Calculated properties

Cs2AlH4F [P4/mmm] | r2SCAN | elastic Debye temperature 255.3 K
ZrPt4HgAu3 [Fmm2] | MACE-MPA-0 (machine-learned potential) | elastic Debye temperature 199.8 K